Calculated properties

compound  symmetry  case  theory  mean distance to the nearest neighbour [Å]  distance between the film's outermost nuclei [Å]  shortest distance between two atoms [Å]
AgAlS2  R-3m  (11-20) surface, 12.3 Å film  r2SCAN  2.335  10.86  2.266